An O atom (bonded to 2 In and 2 Zn; 2.94 Å from the defect) at an O vacancy (charge 0; the missing O was bonded to 2 In and 2 Zn; nearest metals Zn at 1.5 Å, Zn at 1.6 Å, In at 2.3 Å, In at 2.6 Å and Zn at 2.9 Å) in amorphous In-Zn oxide (In:Zn = 1:2) was studied in HSE06 on r²SCAN geometries (remark: such values missed their lab check; a learned potential made the glass; the sign means little, as η is near 1), where its ¹⁷O C_Q equals -3.24 MHz.